Computed values

According to r²SCAN, Cu3ZnO4 (P-1) has a site magnetic moment (max.) of 0.59 μB, a saturation magnetization of 0.00 T and an energy advantage of parallel spin alignment over the best alternative arrangement of -44 meV per magnetic atom.
According to r²SCAN+rVV10, Ag2TiSnO6 (Pmmn) has a site magnetic moment (max.) of 0.45 μB, a saturation magnetization of 0.00 T and an energy advantage of parallel spin alignment over the best alternative arrangement of -12 meV per magnetic atom.
At the r²SCAN level, NiMnTi2N4 (I-4m2) shows a site magnetic moment (max.) of 3.38 μB, a saturation magnetization of 0.00 T, an absolute spin polarisation at the Fermi level of 0.00 % and an energy advantage of parallel spin alignment over the best alternative arrangement of -129 meV per magnetic atom.
At the r²SCAN+rVV10 level, Ni2Bi (C2/m) (remark: the magnetic order is undecided) shows a site magnetic moment (max.) of 0.83 μB, a saturation magnetization of 0.25 T, an absolute spin polarisation at the Fermi level of 51 % and an energy advantage of parallel spin alignment over the best alternative arrangement of 0.0 meV per magnetic atom.
According to r²SCAN, KNi5Cu3 (P63/mmc) (remark: the magnetic order is undecided) has a site magnetic moment (max.) of 0.52 μB, a saturation magnetization of 0.00 T, an absolute spin polarisation at the Fermi level of 0.00 % and an energy advantage of parallel spin alignment over the best alternative arrangement of 0.0 meV per magnetic atom.
According to r²SCAN, Ca2FeCu2ZnAs4 (P3m1) has a site magnetic moment (max.) of 3.19 μB, a saturation magnetization of 0.00 T, an absolute spin polarisation at the Fermi level of 0.00 % and an energy advantage of parallel spin alignment over the best alternative arrangement of -191 meV per magnetic atom.
According to r²SCAN+rVV10, Ag2TaXeF11 (C2/c) has a site magnetic moment (max.) of 0.38 μB and a saturation magnetization of 0.00 T.
At the r²SCAN+U level, TiGeMoO6 (P42nm) shows a site magnetic moment (max.) of 1.10 μB, a saturation magnetization of 0.00 T and an energy advantage of parallel spin alignment over the best alternative arrangement of -16 meV per magnetic atom.
According to r²SCAN+rVV10, HfFe3Ag2As4 (Pm) has a site magnetic moment (max.) of 2.76 μB, a saturation magnetization of 0.00 T, an absolute spin polarisation at the Fermi level of 5 % and an energy advantage of parallel spin alignment over the best alternative arrangement of -64 meV per magnetic atom.
According to r²SCAN, ZrNb3Mn4Si4 (Pm) (remark: the magnetic order is undecided) has a site magnetic moment (max.) of 2.91 μB, a saturation magnetization of 0.00 T, an absolute spin polarisation at the Fermi level of 0.00 % and an energy advantage of parallel spin alignment over the best alternative arrangement of -2 meV per magnetic atom.
According to r²SCAN, D03 FeCo3 has a site magnetic moment (max.) of 2.94 μB, a saturation magnetization of 2.24 T, an absolute spin polarisation at the Fermi level of 71 % and an energy advantage of parallel spin alignment over the best alternative arrangement of 290 meV per magnetic atom.
According to r²SCAN+rVV10, Fe3TaSe5 (P-1) (remark: the magnetic order is undecided) has a site magnetic moment (max.) of 3.04 μB, a saturation magnetization of 0.15 T and an energy advantage of parallel spin alignment over the best alternative arrangement of -180 meV per magnetic atom.
According to r²SCAN, MgNiFeRuO6 (R3) has a site magnetic moment (max.) of 3.64 μB, a saturation magnetization of 0.00 T and an energy advantage of parallel spin alignment over the best alternative arrangement of -182 meV per magnetic atom.
According to r²SCAN+U, MgMn2F6 (P42/mnm) has a site magnetic moment (max.) of 4.26 μB, a saturation magnetization of 0.00 T and an energy advantage of parallel spin alignment over the best alternative arrangement of -7 meV per magnetic atom.
At the r²SCAN+U level, CdFe4V2O12 (Cmce) shows a site magnetic moment (max.) of 3.80 μB, a saturation magnetization of 0.00 T and an energy advantage of parallel spin alignment over the best alternative arrangement of -227 meV per magnetic atom.
At the r²SCAN level, Ni9N (Cmmm) (remark: the magnetic order is undecided) shows a site magnetic moment (max.) of 0.83 μB, a saturation magnetization of 0.61 T, an absolute spin polarisation at the Fermi level of 70 % and an energy advantage of parallel spin alignment over the best alternative arrangement of 0.0 meV per magnetic atom.